Computed values

formula & case & functional & remark & result \\
\hline
amorphous ternary oxide containing indium and gallium in a mole ratio of 2 to 1 & O atom (bonded to 2 In and 1 Ga at 1.80 to 2.08 Å), defect-free quenched configuration #1 & r²SCAN & such values missed their lab check; a learned potential made the glass & ¹⁷O quadrupolar coupling constant C_Q 4.56 MHz; EFG tensor asymmetry 0.30 \\
InGaZnO4 with an amorphous structure & O atom (bonded to 1 In and 2 Ga; 3.49 Å from the defect) at an O vacancy holding one H (charge -1; as H on metal; the missing O was bonded to 1 In and 2 Zn; nearest metals Zn at 1.9 Å, In at 2.2 Å, Zn at 2.4 Å, Ga at 3.0 Å and Zn at 3.5 Å) & r²SCAN & such values missed their lab check; a learned potential made the glass; metals trap two of the electrons, and in HSE06 such forms are almost never as stable as charge +1 & ¹⁷O quadrupolar coupling constant C_Q 3.63 MHz; EFG tensor asymmetry 0.38 \\
amorphous ternary oxide containing indium and zinc in a mole ratio of 1 to 2 & O atom (bonded to 1 In and 3 Zn at 1.96 to 2.15 Å), defect-free quenched configuration #1 & LAK on r2SCAN geometries & such values missed their lab check; a learned potential made the glass & ¹⁷O quadrupolar coupling constant C_Q -1.16 MHz \\
In2O3 with an amorphous structure & O atom (bonded to 3 In at 2.10 to 2.19 Å), defect-free quenched configuration #2 & HSE06 on r2SCAN geometries & such values missed their lab check; a learned potential made the glass & ¹⁷O quadrupolar coupling constant C_Q 4.28 MHz \\
amorphous In-Ga oxide (In:Ga = 1:2) & O atom (bonded to 3 In and 1 Ga; 2.94 Å from the defect) at interstitial H (charge -1; as H on metal; nearest metals Ga at 1.5 Å, In at 3.0 Å, In at 3.0 Å, Ga at 3.1 Å and Ga at 3.2 Å) & HSE06 on r2SCAN geometries & such values missed their lab check; a learned potential made the glass; usually not the lowest form at this charge & ¹⁷O quadrupolar coupling constant C_Q 3.62 MHz \\
Ga2O3 with an amorphous structure & O atom (bonded to 4 Ga at 1.91 to 2.23 Å), defect-free quenched configuration #2 & r²SCAN & such values missed their lab check; a learned potential made the glass & ¹⁷O quadrupolar coupling constant C_Q -2.09 MHz; EFG tensor asymmetry 0.81 \\
amorphous indium gallium zinc oxide with an atomic ratio of In:Ga:Zn = 1:4:1 & O atom (bonded to 2 Ga and 2 Zn at 1.89 to 2.33 Å), defect-free quenched configuration #2 & r2SCAN with semicore states & such values missed their lab check; a learned potential made the glass & ¹⁷O quadrupolar coupling constant C_Q -3.66 MHz \\
amorphous indium gallium zinc oxide with an atomic ratio of In:Ga:Zn = 1:3:2 & O atom (bonded to 3 Ga; 2.73 Å from the defect) at an O vacancy holding one H (charge -1; as H on metal; the missing O was bonded to 1 In, 1 Ga and 1 Zn; nearest metals Zn at 1.8 Å, In at 2.3 Å, Ga at 2.8 Å, Zn at 3.2 Å and Ga at 3.5 Å) & HSE06 on r2SCAN geometries & such values missed their lab check; a learned potential made the glass; metals trap two of the electrons, and in HSE06 such forms are almost never as stable as charge +1; includes a lasting rearrangement of the glass & ¹⁷O quadrupolar coupling constant C_Q 6.05 MHz \\
amorphous indium gallium zinc oxide with an atomic ratio of In:Ga:Zn = 2:1:1 & O atom (bonded to 3 In; 2.72 Å from the defect) at an O vacancy (charge +2; the missing O was bonded to 4 In; nearest metals In at 2.1 Å, In at 2.5 Å, In at 2.6 Å, In at 2.7 Å and Zn at 3.6 Å) & LAK on r2SCAN geometries & such values missed their lab check; a learned potential made the glass & ¹⁷O quadrupolar coupling constant C_Q 5.43 MHz \\
amorphous ternary oxide containing gallium and zinc in a mole ratio of 1 to 5 & O atom (bonded to 1 Ga and 2 Zn; 2.34 Å from the defect) at an O vacancy holding two H (charge +2; as one H on metal and a hydroxyl; the missing O was bonded to 2 Ga and 1 Zn; nearest metals Ga at 1.4 Å, Zn at 1.9 Å, Ga at 2.3 Å, Zn at 3.6 Å and Zn at 3.6 Å) & HSE06 on r2SCAN geometries & such values missed their lab check; a learned potential made the glass; includes a lasting rearrangement of the glass & ¹⁷O quadrupolar coupling constant C_Q -4.32 MHz \\
amorphous indium gallium zinc oxide with an atomic ratio of In:Ga:Zn = 10:1:1 & O atom (bonded to 3 In and 1 Zn; 3.81 Å from the defect) at an O vacancy holding two H (charge +2; as one H on metal and a hydroxyl; the missing O was bonded to 3 In; nearest metals In at 1.8 Å, In at 2.3 Å, In at 2.3 Å, In at 3.2 Å and In at 3.6 Å) & LAK on r2SCAN geometries & such values missed their lab check; a learned potential made the glass & ¹⁷O quadrupolar coupling constant C_Q 1.75 MHz \\
amorphous ternary oxide containing indium and zinc in a mole ratio of 2 to 1 & O atom (bonded to 2 In and 2 Zn; 3.95 Å from the defect) at an O vacancy holding one H (charge +1; as H on metal; the missing O was bonded to 2 In and 2 Zn; nearest metals In at 2.1 Å, Zn at 2.2 Å, Zn at 2.6 Å, In at 2.6 Å and Zn at 3.3 Å) & LAK on r2SCAN geometries & such values missed their lab check; a learned potential made the glass & ¹⁷O quadrupolar coupling constant C_Q 1.90 MHz \\
amorphous indium gallium zinc oxide with an atomic ratio of In:Ga:Zn = 4:1:1 & O atom (bonded to 3 In at 2.02 to 2.20 Å), defect-free quenched configuration #1 & LAK on r2SCAN geometries & such values missed their lab check; a learned potential made the glass & ¹⁷O quadrupolar coupling constant C_Q 5.15 MHz \\
amorphous ternary oxide containing gallium and zinc in a mole ratio of 1 to 1 & O atom (bonded to 2 Ga and 1 Zn; 2.40 Å from the defect) at interstitial H (charge -1; as H on metal; nearest metals Zn at 1.6 Å, Zn at 1.9 Å, Ga at 2.2 Å, Ga at 3.0 Å and Ga at 3.1 Å) & LAK on r2SCAN geometries & such values missed their lab check; a learned potential made the glass; usually not the lowest form at this charge & ¹⁷O quadrupolar coupling constant C_Q 4.13 MHz \\
amorphous indium gallium zinc oxide with an atomic ratio of In:Ga:Zn = 4:2:3 & O atom (bonded to 2 Ga and 1 Zn at 1.85 to 1.89 Å), defect-free quenched configuration #6 & r²SCAN & such values missed their lab check; a learned potential made the glass & ¹⁷O quadrupolar coupling constant C_Q 4.81 MHz; EFG tensor asymmetry 0.27 \\
amorphous In-Ga-Zn oxide (In:Ga:Zn = 2:2:1) & O atom (bonded to 2 In and 1 Ga; 2.99 Å from the defect) at interstitial H (charge +1; as a hydroxyl; nearest metals Zn at 2.5 Å, Zn at 2.7 Å, Ga at 2.8 Å, In at 2.8 Å and In at 2.9 Å) & r²SCAN & such values missed their lab check; a learned potential made the glass & ¹⁷O quadrupolar coupling constant C_Q 4.55 MHz; EFG tensor asymmetry 0.65 \\
amorphous indium gallium zinc oxide with an atomic ratio of In:Ga:Zn = 2:1:3 & O atom (bonded to 3 In; to 4 In without the defect; 3.02 Å from the defect) at an O vacancy holding one H (charge -1; as H on metal; the missing O was bonded to 2 In and 2 Zn; nearest metals Zn at 1.9 Å, In at 1.9 Å, Zn at 2.3 Å, In at 2.6 Å and Zn at 3.7 Å) & LAK on r2SCAN geometries & such values missed their lab check; a learned potential made the glass; it may ionize in a larger cell; metals trap two of the electrons, and in HSE06 such forms are almost never as stable as charge +1 & ¹⁷O quadrupolar coupling constant C_Q 2.98 MHz \\
amorphous In-Zn oxide (In:Zn = 1:1) & O atom (bonded to 3 In and 1 Zn; 3.50 Å from the defect) at an O vacancy (charge 0; the missing O was bonded to 3 In and 1 Zn; nearest metals Zn at 1.8 Å, In at 2.0 Å, In at 2.5 Å, In at 2.7 Å and Zn at 2.8 Å) & r²SCAN & such values missed their lab check; a learned potential made the glass & ¹⁷O quadrupolar coupling constant C_Q -3.60 MHz; EFG tensor asymmetry 0.55 \\
amorphous indium gallium zinc oxide with an atomic ratio of In:Ga:Zn = 5:1:6 & O atom (bonded to 2 In and 1 Zn; 3.10 Å from the defect) at an O vacancy (charge 0; the missing O was bonded to 1 In, 1 Ga and 2 Zn; nearest metals Ga at 1.7 Å, In at 1.8 Å, Zn at 1.9 Å, Zn at 2.8 Å and Zn at 2.9 Å) & HSE06 on r2SCAN geometries & such values missed their lab check; a learned potential made the glass & ¹⁷O quadrupolar coupling constant C_Q 5.02 MHz \\
amorphous indium gallium zinc oxide with an atomic ratio of In:Ga:Zn = 5:1:3 & O atom (bonded to 3 In and 1 Zn at 1.93 to 2.26 Å), defect-free quenched configuration #4 & HSE06 on r2SCAN geometries & such values missed their lab check; a learned potential made the glass & ¹⁷O quadrupolar coupling constant C_Q 2.61 MHz \\
amorphous ternary oxide containing indium and gallium in a mole ratio of 3 to 1 & O atom (bonded to 4 In; 3.41 Å from the defect) at an O vacancy holding one H (charge +1; as H on metal; the missing O was bonded to 3 In and 1 Ga; nearest metals Ga at 1.8 Å, In at 2.3 Å, In at 2.4 Å, In at 2.8 Å and In at 3.7 Å) & HSE06 on r2SCAN geometries & such values missed their lab check; a learned potential made the glass & ¹⁷O quadrupolar coupling constant C_Q 3.94 MHz \\
amorphous indium gallium zinc oxide with an atomic ratio of In:Ga:Zn = 1:1:2 & O atom (neighbours Ga at 1.83 Å (which has 4 O), Zn at 2.16 Å (5 O), Zn at 2.18 Å (5 O), In at 2.19 Å (5 O); 3.35 Å from the defect) at an O vacancy (charge +2; the missing O was bonded to 2 In and 2 Zn; nearest metals Zn at 1.7 Å, In at 2.6 Å, Ga at 3.0 Å, Zn at 3.1 Å and Zn at 3.2 Å) & r²SCAN & such values missed their lab check; a learned potential made the glass; includes a lasting rearrangement of the glass & ¹⁷O quadrupolar coupling constant C_Q 3.39 MHz; EFG tensor asymmetry 0.65 \\
amorphous indium gallium zinc oxide with an atomic ratio of In:Ga:Zn = 3:1:2 & O atom (bonded to 2 In and 1 Ga; 2.78 Å from the defect) at an O vacancy (charge +2; the missing O was bonded to 4 In; nearest metals In at 2.0 Å, In at 2.3 Å, In at 2.4 Å, In at 2.4 Å and Ga at 3.3 Å) & LAK on r2SCAN geometries & such values missed their lab check; a learned potential made the glass; includes a lasting rearrangement of the glass & ¹⁷O quadrupolar coupling constant C_Q 4.81 MHz \\
amorphous Ga-Zn oxide (Ga:Zn = 2:1) & O atom (bonded to 3 Ga and 1 Zn; to 2 Ga and 1 Zn without the defect; 2.88 Å from the defect) at an O vacancy holding one H (charge +1; as H on metal; the missing O was bonded to 2 Ga and 1 Zn; nearest metals Ga at 1.8 Å, Zn at 2.0 Å, Ga at 2.5 Å, Zn at 3.1 Å and Ga at 3.3 Å) & HSE06 on r2SCAN geometries & such values missed their lab check; a learned potential made the glass & ¹⁷O quadrupolar coupling constant C_Q -2.46 MHz \\